DFT results

r2SCAN ΔSCF on r2SCAN+rVV10 geometries gives a C atom (bonded to H, 2 C and Hf; C-C 1.40 to 1.43 Å, C-Hf 2.50 Å; one of 3 alike) of intact adsorbed Hf(MeCp)2Me(OMe) on bare Ru(0001) (coverage 0.63 per nm²) (remark: its lab check passed, but had no case like this; partly dissociated, with a bond stretched by over 18%; at best metastable, as a reacted form is lower) a C 1s BE (vs. E<sub>F</sub>, one-point calibration to experiment) of 284.51 eV.
HSE06 ΔSCF on r2SCAN+rVV10 geometries predicts that a C atom (in a molecule with no bond to the surface; bonded to 2 H, C and S; one of 2 alike) of intact adsorbed Et2S on α-cristobalite SiO2(101) with 4.9 single silanols per nm² (coverage 0.61 per nm²) (remark: its lab check passed, but had no case like this) has a C 1s core-level binding energy (CLBE, from the surface's pre-adsorption vacuum level, aligned to one measured peak) of 290.77 eV.
r2SCAN ΔSCF on r2SCAN+rVV10 geometries predicts that a C atom (bonded to 3 H and Si; one of 3 alike) of intact adsorbed SiMe3(OEt) on hydroxylated monoclinic ZrO2(-111), with 4.5 bridging OH per nm² (coverage 0.75 per nm²) (remark: its lab check passed, but had no case like this; a bond of the surface opens) has a C 1s core-level binding energy (CLBE, from the surface's pre-adsorption vacuum level, aligned to one measured peak) of 289.53 eV.
r2SCAN ΔSCF on r2SCAN+rVV10 geometries predicts that a C atom (in C13H17HfO; bonded to H, 2 C and Hf; one of 8 alike) of reacted Hf(MeCp)2Me(OMe) (split into C13H17HfO (on Mo and O) and CH3 (on Mo)) on Mo(110) surface with a 1/2 ML (2×1) oxygen overlayer in threefold sites (adsorbed at an areal density of 0.55/nm²) (remark: its lab check passed, but had no case like this; other products may be lower) has a C 1s BE (vs. E<sub>F</sub>, one-point calibration to experiment) of 284.56 eV.
r2SCAN ΔSCF on r2SCAN+rVV10 geometries predicts that a C atom (in C12H33HfN4; bonded to 2 H, N and C; one of 4 alike) of reacted Hf(NEtMe)4 (turned into C12H33HfN4 (with H from the slab, on O)) on β-Si<sub>3</sub>N<sub>4</sub> (0001) facet functionalized with OH at 6.0/nm² and NH at 6.0/nm² (adsorbed at an areal density of 0.67/nm²) (remark: its lab check passed, but had no case like this; the surface is metastable, as it has a lower form; other products may be lower) has a C 1s core-level binding energy (CLBE, from the surface's pre-adsorption vacuum level, aligned to one measured peak) of 290.99 eV.
HSE06 ΔSCF on r2SCAN+rVV10 geometries gives a C atom (bonded to H, 2 C and Hf; one of 10 alike) of intact adsorbed HfCp2Cl2 on hydroxylated monoclinic HfO2(-111), with 2.3 terminal OH and 2.3 bridging OH per nm² (coverage 0.76 per nm²) (remark: its lab check passed, but had no case like this) a C 1s core-level binding energy (CLBE, from the surface's pre-adsorption vacuum level, aligned to one measured peak) of 289.70 eV.
HSE06 ΔSCF on r2SCAN+rVV10 geometries gives a C atom (in CH3Al; bonded to 3 H and Al) of the adsorbed product of the step AlMe2* → AlMe* + Me* (earlier: AlMe3 monomer dissociates at its bond to Me) on bare w-ZnO(10-10) (adsorbed at an areal density of 0.75/nm²) (remark: its lab check passed, but had no case like this; the product may have lower forms) a C 1s core-level binding energy (CLBE, from the surface's pre-adsorption vacuum level, aligned to one measured peak) of 288.86 eV.
PBEsol ΔSCF on r2SCAN+rVV10 geometries gives a C atom (in CF; bonded to F, and to O and Al of the surface) of reacted CF2 (split into CF (on Al and O) and F (on Al)) on pristine surface of amorphous Al<sub>2</sub>O<sub>3</sub> (adsorbed at an areal density of 0.90/nm²) (remark: its lab check passed, but had no case like this; one small patch, and a learned potential made the glass; other products may be lower; less sure, as electrons probably drifted into a level that the hole pulls down) a C 1s core-level binding energy (CLBE, from the surface's pre-adsorption vacuum level, aligned to one measured peak) of 294.97 eV.
PBEsol ΔSCF on r2SCAN+rVV10 geometries predicts that a C atom (in C2H6N; bonded to 3 H and N; one of 2 alike) of the adsorbed product of the step SiMe3(NMe2) → SiMe3* + NMe2* on pristine Re(0001) (adsorbed at an areal density of 0.95/nm²) (remark: its lab check passed, but had no case like this; the product may have lower forms) has a C 1s BE (vs. E<sub>F</sub>, one-point calibration to experiment) of 285.21 eV.
r2SCAN ΔSCF on r2SCAN+rVV10 geometries gives a C atom (in C11H10Co2O5; bonded to H, C and Co, and to Pt of the surface) of the adsorbed product of the step CCTBA → CO* + C11H10Co2O5* (CCTBA dissociates at its Co-C bond) on pristine Pt(111) (adsorbed at an areal density of 0.94/nm²) (remark: its lab check passed, but had no case like this; the program warned about the relaxation's electronic state; the product may have lower forms) a C 1s BE (vs. E<sub>F</sub>, one-point calibration to experiment) of 283.49 eV.
HSE06 ΔSCF on r2SCAN+rVV10 geometries gives a C atom (bonded to 3 C and Ru) of intact adsorbed Ru(EtCp)2 on bare Ge(100) p(2×2) surface with tilted dimers (adsorbed at an areal density of 0.78/nm²) (remark: its lab check passed, but had no case like this; partly dissociated, with a bond stretched by over 18%; less sure, as electrons probably drifted into a level that the hole pulls down) a C 1s core-level binding energy (CLBE, from the surface's pre-adsorption vacuum level, aligned to one measured peak) of 290.11 eV.
r2SCAN ΔSCF on r2SCAN+rVV10 geometries gives a C atom (bonded to H and 2 C, and to N of the surface) of intact adsorbed Ru(EtCp)2 on bare AlN(10-10) (coverage 0.59 per nm²) (remark: its lab check passed, but had no case like this; partly dissociated, with a bond stretched by over 18%) a C 1s core-level binding energy (CLBE, from the surface's pre-adsorption vacuum level, aligned to one measured peak) of 290.73 eV.
r2SCAN ΔSCF on r2SCAN+rVV10 geometries gives a C atom (in C5HCuF6O2; bonded to 3 F and C; one of 2 alike) of the adsorbed product of the step Si-H* + Cu(hfac)2 → Si-Cu(hfac)* + Hhfac on Si(100)-(2×1) with the dangling bond of every dimer atom saturated by one H (adsorbed at an areal density of 0.85/nm²) (remark: its lab check passed, but had no case like this; the product may have lower forms) a C 1s core-level binding energy (CLBE, from the surface's pre-adsorption vacuum level, aligned to one measured peak) of 296.78 eV.
RPBE ΔSCF on r2SCAN+rVV10 geometries gives a C atom (bonded to 3 H and C) of intact adsorbed EtNH2 on bare RuAl(110) surface (adsorbed at an areal density of 1.00/nm²) (remark: its lab check passed, but had no case like this) a C 1s BE (vs. E<sub>F</sub>, one-point calibration to experiment) of 284.92 eV.